According to r2SCAN+rVV10, K$_{2}$Au$_{2}$P$_{2}$Se$_{6}$ (C2/m, #12) has a conduction-band effective mass of 0.35 m_e.
According to r2SCAN+rVV10, Li2Ba2CeSe5 (C2/m) has a conduction-band effective mass of 21.00 m_e.
At the r2SCAN level, Ba$_{5}$Mo$_{2}$N$_{7}$ (P$\bar{1}$, #2) shows a conduction-band effective mass of 1.50 m_e.
According to r2SCAN, LaNdCu₂O₂S₂ (P4mm) has a conduction-band effective mass of 0.61 m_e.
At the r2SCAN level, RbTlF$_{4}$ (Pbcm, #57) shows a conduction-band effective mass of 0.76 m_e.
At the r2SCAN+U+rVV10 level, Cs2Mn3Br8 (C2/m) shows a conduction-band effective mass of 0.46 m_e.
At the r2SCAN+rVV10 level, Cs4Pa3PuS12 (Im-3m) shows a conduction-band effective mass of 4.40 m_e.
According to r2SCAN, PrEr$_{3}$S$_{6}$ (P2$_{1}$/m, #11) has a conduction-band effective mass of 0.69 m_e.
According to r2SCAN+rVV10, Cs$_{3}$Tm$_{2}$YS$_{6}$ (C2/m, #12) has a conduction-band effective mass of 0.47 m_e.
According to r2SCAN+rVV10, C$_{2}$H$_{10}$Cl$_{2}$N$_{2}$O (P2$_{1}$/c, #14) has a conduction-band effective mass of 1.50 m_e.
At the r2SCAN+rVV10 level, C10H22Cl6Ga2Se2 (P-1) shows a conduction-band effective mass of 1.40 m_e.
At the r2SCAN+rVV10 level, BaCaS2 (P63/mmc) shows a conduction-band effective mass of 0.58 m_e.